First-principles data

Crystal & Symmetry & System & lab value & Method & Result \\
\hline
LuFClI & R3m, no. 160 & on the lattice of LaFClI & - & rVV10 & minimum optical phonon frequency ω$_{min}$ at the Γ point (imaginary modes negative) 34.31 1/cm \\
AlSiCN & P3m1, no. 156 & +1.5% biaxial strain in the (11-20) plane & - & HSE12s & computed lowest direct band-gap energy E$_{dir}$ 5.119 eV \\
beryllium oxide & P4$_2$/mnm, no. 136 & - & BeO (P63mc): electronic permittivity 2.9 (from n squared), refractive index 1.718 (powder, fired at 1700 C), size of the birefringence 0.014 (single crystal) & r²SCAN & minimum optical phonon frequency ω$_{min}$ at the Γ point (imaginary modes negative) 188.9 1/cm; direction-averaged optical dielectric constant 2.878; directionally averaged long-wavelength refractive index 1.696; optical birefringence (extraordinary minus ordinary) -0.014 \\
RhGaS & Pmn21 & - & - & HSE06 & mean atomic volume 16 Å³ per atom \\